| crystal | space group | case | functional | energy relative to the unstrained structure [meV/atom] | mean in-plane stress (negative in compression) [GPa] |
|---|---|---|---|---|---|
| Ag6SnSO8 | I41/amd | +2% biaxial strain in the (110) plane, other dimensions held | GAM | 2.190 | 1.292 |